Computed values

DD-PBE0 on HSE06 geometries run on α-quartz SiO2 [P3221], C on Si's site next to interstitial Li, charge 0, spin 1/2, about C1 symmetry, nucleus: Si with 4 O at 1.61 to 1.64 Å, 2.66 Å from the atom with the most spin finished: ∫(ρ↑ − ρ↓) dV over the atom's Voronoi cell = 0.004 electrons
ωB97M-V//r²SCAN+rVV10 run on amorphous HfF4, ligand transfer F* + SiCl2(CH3)2 → Cl* + SiFCl(CH3)2, which hands Cl to a top Hf atom (originally bonded to 6 F), 1.39 nm² cell (remark: r2SCAN+rVV10 missed its lab check on barriers; a more strongly bound state lies off this path; one site of one small amorphous model) finished: maximum energy climb along the path through desorption, from any state to a later one = 0.78 eV
PBEsol on rescaled r²SCAN geometries run on OsAl [Pm-3m], free-standing 1.21 nm diameter [110] nanowire, 36 atoms per repeat, as Al18Os18 (remark: functionals differ widely on its moments) finished: maximum magnetic moment per atomic site = 0.05 Bohr magnetons, minimum local magnetic moment (negative if antiparallel to the largest) = 0.00 Bohr magnetons, summed site magnetic moments Σm_i per 36-atom cell = 0.14 Bohr magnetons
DFT (LDA) run on wurtzite AlN alloyed with Sr and Ge at 8.33% and 8.33% of the cation sites, respectively, stress-free, one quasi-random Al40Sr4Ge4N48 cell, lowest unconstrained path found for polarization reversal in 48 formula units (remark: not checked against measurements) finished: switching barrier Eb = 80.8 meV per formula unit
transition-state theory on r²SCAN+rVV10 run on isolated Ru adatom at the A-type step (square microfacet) of Os(0001) (remark: this method missed its lab check on barriers) finished: single-path rate of terrace migration by hopping at 25 °C = 2800 s⁻¹, single-path rate of terrace migration by hopping at 100 °C = 190000 s⁻¹, single-path rate of terrace migration by hopping at 250 °C = 2.4e+07 s⁻¹, single-path rate of terrace migration by hopping at 400 °C = 3.5e+08 s⁻¹
DD-PBE0 on HSE06 geometries run on alpha-quartz germanium dioxide, Al–Si defect pair (Al_Ge–Si_Ge), charge +1, spin 1, about C1 symmetry, nucleus: O with 1 Al at 1.84 Å and 1 Ge at 1.86 Å, with the most spin finished: ¹⁷O isotropic hyperfine coupling constant = -29.3 MHz, anisotropic part b of the ¹⁷O hyperfine interaction (A∥ = a_iso + 2b) = -67.4 MHz, ¹⁷O CQ = -14.4 MHz, ∫(ρ↑ − ρ↓) dV over the atom's Voronoi cell = 0.914 electrons
RPBE//rev-vdW-DF2 run on reaction Co(acac)2(g) + 9/5 SiH4(g) → Co(s) + 9/5 SiH3OC(CH3)(CHC(CH3)(O))(g) + 1/5 CO2(g) + 4/5 CH4(g), acac: acetylacetonate (remark: this method missed its lab check, putting depositions too far uphill) finished: reaction energy without zero-point or thermal corrections = -1.48 eV, Gibbs free energy of reaction at 200 °C and 1 bar partial pressure of each gas = -1.51 eV, Gibbs free energy of reaction at 300 °C and 1 bar partial pressure of each gas = -1.54 eV, Gibbs free energy of reaction at 400 °C and 1 bar partial pressure of each gas = -1.58 eV
r²SCAN+rVV10 run on defective SrZrO3 in the perovskite structure with 1 O vacancy and 1 Zr-site Mg per 8 f.u., lowest arrangement found, stress-free, space group P1 (remark: not checked against measurements) finished: mean strontium–ligand distance = 2.670 Å, shortest Sr bond length = 2.488 Å, CN_eff(Sr) = 7.5, largest Sr displacement magnitude u_max from ideal positions = 0.22 Å, mean zirconium–ligand distance = 2.085 Å, shortest Zr bond length = 1.899 Å
HISS run on alpha-alumina, Mo in an interstitial position, net spin 2 μB at charge +4 and 3 μB at charge +3 (remark: the same atoms are lower as another defect; an unsure charge correction; from an extrapolated curve; such barriers missed their lab check, and real ones can be far lower) finished: hole capture barrier Eb (classical, CCD, initial charge state q = +3) = 0.11 eV
DFT (LDA) run on wurtzite ZnO alloyed with Li and Ga at 16.7% and 16.7% of the cation sites, respectively, stress-free, one quasi-random Zn32Li8Ga8O48 cell, uniform polarization reversal through the layered hexagonal structure (remark: the same calculation in r2SCAN+rVV10 missed its lab check; real films switch at far lower fields) finished: homogeneous-switching coercive field from the path's steepest slope, forward = 14.0 MV/cm, ideal coercive field from the steepest point of the switching energy profile, backward = 14.4 MV/cm
DFT-PBEsol run on β-Si3N4(0001) covered with NH2 (6.0 nm⁻²) and NH (6.0 nm⁻²), band of the bend of NH bonded to two Si (the lower in wavenumber of 2 such; 3 modes per cell) at the reacting site before the step N-H* + HfBr4 → N-HfBr3* + HBr, 1.5 nm² cell (remark: such values missed their lab check in r2SCAN+rVV10) finished: intensity-weighted band center in the harmonic approximation = 838 1/cm
HISS run on baddeleyite-type hafnium oxide, C–La defect pair (C_O–La_Hf), on the O site with 3 Hf neighbours at a mean 2.08 Å, net spin 1 μB at charge +2 and 2 μB at charge +1, in a metastable form at charge +1 (remark: it has rearranged away from the named sites; one charge is never the lowest (negative U)) finished: offset ΔQ of the potential energy curve minima for charge states +2 and +1 = 2.90 amu^½ Å, maximum atomic displacement between charge states +2 and +1 = 0.20 Å
r²SCAN on HSE06 geometries run on β-gallium oxide [C2/m], Li–Si defect pair (Li_Ga–Si_Ga), charge +1, spin 1, on the Ga site with 4 O at a mean 1.84 Å and the Ga site with 4 O at a mean 1.84 Å, about C1 symmetry, nucleus: O with 3 Ga at 1.85 to 2.00 Å, 4.93 Å from the atom with the most spin (remark: in a test radical the isotropic part was over 25% off the all-electron value) finished: ¹⁷O isotropic hyperfine coupling constant = -19.2 MHz, anisotropic part b of the ¹⁷O hyperfine interaction (A∥ = a_iso + 2b) = -13.8 MHz
r²SCAN+rVV10 run on Si dangling bond with mixed back-bonding (two O, one Si) near SiO2-covered Si(110), 1.4 Å into the amorphous SiO2 from interface 1, total charge 0, reaction: Si-H + NH3 → Si-NH2 + H2 (remark: one path at one site in one model; an end point may not be fully relaxed; more than one step, with one saddle converged; not checked against measurements) finished: ETS − [E(neutral passivated site) + E(NH3, gas)] = 1.43 eV
DFT-r2SCAN run on amorphous ternary oxide containing indium and gallium in a mole ratio of 1 to 5, Ga atom (bonded to 5 O; 3.62 Å from the defect) at an O vacancy (charge +2; the missing O was bonded to 3 Ga; nearest metals Ga at 1.6 Å, Ga at 2.0 Å, Ga at 2.1 Å, In at 2.9 Å and Ga at 3.6 Å) (remark: not checked against measurements; a learned potential made the glass; without the cell's charged background, about 0.2 eV higher per unit of positive charge; with the core hole its sign may differ) finished: initial-state ΔBE(Ga 1s) vs. the Ga mean in the defect-free film = -0.23 eV, initial-state Ga 1s core-level binding energy shift relative to the same atom in the defect-free structure = -0.27 eV
PBEsol on HSE06 geometries run on w-aluminum nitride, Ta replacing Al, charge -1, spin 3/2, about Cs symmetry, nucleus: Al with 4 N at 1.86 to 1.95 Å, 2.93 Å from the atom with the most spin, mean of 2 alike (remark: sensitive to the k-mesh) finished: ²⁷Al nuclear quadrupole coupling constant (NQCC) = -4.56 MHz, ∫(ρ↑ − ρ↓) dV over the atom's Voronoi cell = 0.131 electrons